First-principles data

* Kr in Fm-3m, cubic, P = 6 GPa: mBEEF CBM effective mass 0.39 m_0; vs experiment: Kr (solid, Fm-3m) at ambient pressure: electron mass 0.5 m_e (from Wannier series of methyl iodide impurity, impurity absorption spectra)
* Cu2GaAlS4 in I-4, tetragonal, uniaxial strain ∥ [110]: +1.5%: PBEsol CBM effective mass 0.18 m_0